rev-vdW-DF2//r²SCAN+rVV10 gives the reaction Al* + 3 F* + 2 Hhfac(g) → Al vacancy + AlF(hfac)2(g) + 2 HF(g) at a top Al atom (originally bonded to 6 F) on α-AlF3(01-12) at its sixfold-coordinated site (simulation cell with a 1.92 nm² cross-section parallel to the surface) (remark: r2SCAN+rVV10 missed its lab check on which materials etch) an overall reaction energy per atom removed of 3.98 eV.